First-principles data

At the r²SCAN+rVV10 level, Zn3InBi3 (P3m1) shows a V/N of 29.9 Å³/atom.
At the HSE06 level, tetragonal Na4Li2Co2O5 (P42/mnm) shows a calculated smallest direct gap of 3.25 eV, a density of 2.87 g/cm3 and a decomposition energy (negative if stable) of 146 meV per atom.
At the r²SCAN+U level, InTi2RuO5 (Cmcm) shows a V/N of 12.6 Å³/atom.
According to r²SCAN+rVV10, trigonal BiRu3O9 (P3c1) has a maximum local moment m_max of 1.26 μB and a magnetic polarization J of 0.00 T.